With PBE, we obtain for the (11-20) surface of GaAlN2 (P3m1) (7.9 Å film) a valence band maximum below the vacuum level of 5.7 eV.

Calculations on the (112̄0) facet of rhombohedral ZnHgSeTe (R3m) (thickness t = 8.6 Å) with PBE+D3 yield a valence band maximum below the vacuum level of 5.3 eV.

With PBE, we obtain for the (001) facet of tetragonal CdCs₂F₄ (I4/mmm) (thickness t = 7.4 Å) a valence band maximum below the vacuum level of 5.4 eV.

With HSE06@PBE, we obtain for neutral S on the Sn site in a sheet of SnS₂ (36 atoms per supercell) a valence band maximum below the vacuum level of 7.0 eV.